r2SCAN meta-GGA run on AcSeO3Cl (space group Pnma, no. 62) finished: Cl 3p orbital occupancy per atom = 5.4, centroid of the occupied Cl 3p PDOS (E_VBM = 0) = -1.08 eV, O 2p orbital occupancy per atom = 4.7, centroid of the occupied O 2p PDOS (E_VBM = 0) = -2.13 eV
r²SCAN+rVV10 run on SnAgLiCl4 (space group Imma, no. 74) finished: Ag 4d orbital occupancy per atom = 9.9, centroid of the occupied Ag 4d PDOS (E_VBM = 0) = -1.76 eV, Sn 5s orbital occupancy per atom = 2.0, centroid of the occupied Sn 5s PDOS (E_VBM = 0) = -4.56 eV, Sn 5p orbital occupancy per atom = 1.3, Cl 3p orbital occupancy per atom = 5.6
r2SCAN meta-GGA run on Ni2ScLa2 (space group P4/mbm, no. 127) finished: La 5d orbital occupancy per atom = 2.5, mean energy of the filled lanthanum 5d states measured from the Fermi level = -1.86 eV, La 4f orbital occupancy per atom = 0.2, mean energy of the filled lanthanum 4f states measured from the Fermi level = -1.37 eV, Sc 3d orbital occupancy per atom = 1.7, mean energy of the filled scandium 3d states measured from the Fermi level = -1.19 eV
r²SCAN+rVV10 run on PSeAt (space group P21/c) finished: P 3p orbital occupancy per atom = 3.0, centroid of the occupied P 3p PDOS (E_VBM = 0) = -3.84 eV, Se 4p orbital occupancy per atom = 4.2, centroid of the occupied Se 4p PDOS (E_VBM = 0) = -2.94 eV, At 6p orbital occupancy per atom = 5.0, centroid of the occupied At 6p PDOS (E_VBM = 0) = -1.90 eV
r2SCAN meta-GGA run on RhPtCuIn (space group F-43m) finished: Rh 4d orbital occupancy per atom = 8.5, mean energy of the filled rhodium 4d states measured from the Fermi level = -1.93 eV, Pt 5d orbital occupancy per atom = 9.1, mean energy of the filled platinum 5d states measured from the Fermi level = -3.21 eV, Cu 3d orbital occupancy per atom = 9.7, mean energy of the filled copper 3d states measured from the Fermi level = -2.20 eV
r2SCAN meta-GGA run on Zr4Sc5N10 (space group C2/m, no. 12) finished: Sc 3d orbital occupancy per atom = 1.4, mean energy of the filled scandium 3d states measured from the Fermi level = -3.63 eV, Zr 4d orbital occupancy per atom = 2.1, mean energy of the filled zirconium 4d states measured from the Fermi level = -4.09 eV, N 2p orbital occupancy per atom = 4.2, mean energy of the filled nitrogen 2p states measured from the Fermi level = -3.69 eV
r2SCAN meta-GGA run on V4C2P (space group Cmcm, no. 63) finished: V 3d orbital occupancy per atom = 3.9, mean energy of the filled vanadium 3d states measured from the Fermi level = -2.90 eV, C 2p orbital occupancy per atom = 3.3, mean energy of the filled carbon 2p states measured from the Fermi level = -4.60 eV, P 3p orbital occupancy per atom = 3.7, mean energy of the filled phosphorus 3p states measured from the Fermi level = -5.14 eV
r2SCAN meta-GGA run on VCr4CuSe8 (space group F-43m, no. 216) finished: Se 4p orbital occupancy per atom = 4.7, centroid of the occupied Se 4p PDOS (E_VBM = 0) = -3.26 eV
r2SCAN meta-GGA run on Co6Y12Si (space group Im-3, no. 204) finished: Y 4d orbital occupancy per atom = 2.1, mean energy of the filled yttrium 4d states measured from the Fermi level = -1.52 eV, Co 3d orbital occupancy per atom = 7.9, mean energy of the filled cobalt 3d states measured from the Fermi level = -1.77 eV, Si 3p orbital occupancy per atom = 3.3, mean energy of the filled silicon 3p states measured from the Fermi level = -1.99 eV
r2SCAN meta-GGA run on AlMn5Sc2B2 (space group P4/mbm, no. 127) finished: B 2p orbital occupancy per atom = 2.8, mean energy of the filled boron 2p states measured from the Fermi level = -3.58 eV
r²SCAN+rVV10 run on Rb2GeTe3 (space group C2/m) finished: Rb 4p orbital occupancy per atom = 6.0, centroid of the occupied Rb 4p PDOS (E_VBM = 0) = -10.94 eV, Ge 4s orbital occupancy per atom = 1.4, centroid of the occupied Ge 4s PDOS (E_VBM = 0) = -9.11 eV, Ge 4p orbital occupancy per atom = 2.5, Te 5s orbital occupancy per atom = 1.8
r2SCAN meta-GGA run on Y2Cu2Ga (space group Immm) finished: Ga 4p orbital occupancy per atom = 2.8, mean energy of the filled gallium 4p states measured from the Fermi level = -2.34 eV
r2SCAN meta-GGA run on CuLaOTe (space group P4/nmm, no. 129) finished: O 2p orbital occupancy per atom = 4.7, centroid of the occupied O 2p PDOS (E_VBM = 0) = -4.08 eV, Te 5s orbital occupancy per atom = 1.7, centroid of the occupied Te 5s PDOS (E_VBM = 0) = -11.80 eV, Te 5p orbital occupancy per atom = 4.8, centroid of the occupied Te 5p PDOS (E_VBM = 0) = -3.36 eV
r²SCAN+rVV10 run on ZrCu4Te4 (space group I-42m, no. 121) finished: Cu 3d orbital occupancy per atom = 9.8, centroid of the occupied Cu 3d PDOS (E_VBM = 0) = -2.37 eV, Zr 4d orbital occupancy per atom = 3.2, centroid of the occupied Zr 4d PDOS (E_VBM = 0) = -2.65 eV, Te 5s orbital occupancy per atom = 1.8, centroid of the occupied Te 5s PDOS (E_VBM = 0) = -11.54 eV
r²SCAN+rVV10 run on C5H7O2Tl (space group Iba2, no. 45) finished: C 2p orbital occupancy per atom = 2.7, centroid of the occupied C 2p PDOS (E_VBM = 0) = -4.86 eV, O 2p orbital occupancy per atom = 4.6, centroid of the occupied O 2p PDOS (E_VBM = 0) = -3.23 eV
r²SCAN+U run on Au3Co4YO12 (space group Im-3, no. 204) finished: O 2p orbital occupancy per atom = 5.0, centroid of the occupied O 2p PDOS (E_VBM = 0) = -3.60 eV